DFT results

According to PET-MAD corrected by r2SCAN, by classical dynamics, potassium sodium mercury fluoride (KNaHg2F6) (space group Pmc2_1) (element: F, temperature: 800, vacancies: 0) has a log₁₀ F tracer diffusivity (or upper bound) in the defect-free crystal at 800 K from MD with a DFT-corrected potential of -4.95 cm²/s, a log F-ion conductivity (or upper bound) of the defect-free crystal at 800 K of 0.30 log₁₀ of S/cm and an activation energy for F diffusion in the perfect crystal from MD with a DFT-corrected potential of 0.29 eV. At the r2SCAN meta-GGA level, La3Fe2Si2Se (space group I4/mmm) shows an E_f of -0.88 eV per atom. At the VASP (PBE) level, TiN on 2.1 nm HfO2 and 0.5 nm SiO2, oxygen plane with 2 N, contact plane with 4 Hf, second plane with 2 vacant shows a V_th of -0.206 V, a log₁₀ of the gate current density J_g of -1.86 A/cm², a channel sheet charge density of 16.7 10¹²/cm² and an effective metal work function of 3.99 eV. According to r2SCAN+rVV10, the (100) surface of Sr3AsN (space group Pnma) has a surface energy γ of 0.77 J/m^2. According to r2SCAN meta-GGA, LaSmThAl6 intermetallic (space group P-6m2) has an E_f of -0.50 eV per atom. At the HSE06+D3 level, orthorhombic germanium(II) sulfide shows an E_f of -0.32 eV per atom. Experimentally, it has a formation enthalpy of -69 kJ/mol, or -0.358 eV/atom (orthorhombic). According to r2SCAN meta-GGA, the (11-20) surface plane of Mo6SbS8 (space group R-3) has a work function Φ of 5.31 eV. At the HSE06 hybrid DFT level, rubidium potassium sulfide (RbK3S4) (space group P-3m1) shows a theoretical smallest valence-to-conduction band separation at the same k-point of 2.66 eV. At the HSE (33% exact exchange) with Kumagai-Oba correction level, ZnTe with Cu impurities at 10^18.02 cm⁻³, grown at 550 °C under conditions corresponding to 1 on a scale from anion-poor (0) to anion-rich (1) shows an acceptor energy level of 0.0978 eV. According to r2SCAN meta-GGA, magnesium zinc oxide (MgZnO2) (space group Pmmn) has a magnetic moment of 0.00 μB per atom. According to r2SCAN meta-GGA, barium iron chromium oxide (Ba2FeCrO8) (space group P2_1/m) has a magnetic moment of 0.00 μB per atom. At the VASP (PBE) level, InAs on Al3GaSb4 at −1% strain, cation first (remark: positive if it keeps its carrier in the second material) shows a valence-band lineup of 0.291 eV and a conduction band edge offset of -0.945 eV. At the DFT (PBEsol) level, tantalum oxide phosphate (space group P4/nmm) shows a theoretical density of 5.82 g/cc. At the HSE06+D3 level, GaOCl (space group P4/nmm) shows a magnetic moment of 0.00 μB per atom. According to DFT (PBEsol), Sc2Rh5B2Sb (space group P4/mbm) has an E_f of -0.84 eV per atom. At the DFT (PBE) level, the (100) surface plane of Sc2Ru intermetallic (space group I4/mcm) shows a surface energy γ of 1.34 J/m^2. At the r2SCAN meta-GGA level, potassium lithium antimonide (KLi2Sb) (space group P6_3/mmc) shows a theoretical density of 2.54 g/cc, a signed distance to the hull of all other phases (positive above) of 21 meV per atom and an E_coh of 2.32 eV per atom. At the VASP (RPBE) level, Ni3Cu/Ni(111), 50 °C shows a minimum energy change for swapping with a second-layer atom of 0.12 eV, a ΔE for CO adsorption of -1.58 eV, a wavenumber of the C–O stretching vibration of CO adsorbed atop of 2042 cm^-1 and a CO* coverage of 0.50 ML. According to r2SCAN meta-GGA, PrMnSi (space group P4/nmm) has an atomic volume of 21.4 A^3/atom. At the r2SCAN meta-GGA level, scandium copper aluminum hydride (ScCu4Al8H) (space group I4/mmm) (non-spin-polarized) shows an atomic volume of 13.7 A^3/atom. At the r2SCAN meta-GGA level, actinium aluminum silicide (AcAlSi) (space group P-6m2) shows a magnetic moment of 0.00 μB per atom. According to r2SCAN meta-GGA, the (001) surface of CaRhSi (space group P4/nmm) has a work function Φ of 2.44 eV. At the r2SCAN meta-GGA level, SrCaNi4 intermetallic (space group R-3m) shows a theoretical density of 6.34 g/cc, a signed distance to the hull of all other phases (positive above) of 81 meV per atom, an E_coh of 3.76 eV per atom and a N(E_F) of 0.78 per eV per atom. According to r2SCAN meta-GGA, Bi2MgO6 (space group P42/mnm) has an atomic volume of 12.7 A^3/atom. According to HSE06+D3, NbTe2I2 (space group P-1) has a theoretical smallest valence-to-conduction band separation at the same k-point of 1.02 eV, a theoretical density of 6.55 g/cc and a signed distance to the hull of all other phases (positive above) of 15 meV per atom. According to rev-vdW-DF2, scandium telluride (ScTe3) (space group P2_1/m) has a theoretical density of 6.07 g/cc, a signed distance to the hull of all other phases (positive above) of 73 meV per atom and a N(E_F) of 0.37 per eV per atom. According to VASP (PBE+U), Hg in 10 nm of Ga21In15N36 has a nonradiative electron capture barrier of 0.502 eV and a log₁₀ of the SRH-limited carrier lifetime of -4.20 s. At the rev-vdW-DF2 level, Tm2SiI2 (space group R-3m) (remark: 4f moments left out) shows a magnetic moment of 0.00 μB per atom. According to VASP (PBEsol with hybrid band edges), WS2 with 5% WSe2, doped with 10^19 cm⁻³ Ta, grown at 525 °C with anion share 0.6 and 10^0 bar of hydrogen (remark: hydrogen from H2 or its compound with the anion, whichever gives it the lower chemical potential) has a decimal logarithm of the hole number density per cubic centimetre of 17.66, a log10 of the number of compensating elementary charges per cm³ of 13.1 and a dopant supersaturation of -0.431 eV. According to r2SCAN meta-GGA, SiO2: α-quartz with 2 H added, in charge state +2, structure 729020 has an E − E_initial of -0.20 eV. According to r2SCAN meta-GGA, interstitial H in LaNi4B (space group P6/mmm) has a H–host binding energy for a single guest atom of 0.33 eV, a V(host + one H atom) − V(host) of 2.7 Å^3 and a change in total cell magnetisation on addition of one hydrogen atom of 0.00 μB. At the r2SCAN+rVV10 level, InGeSbO6 (space group P312) shows an atomic volume of 11.2 A^3/atom.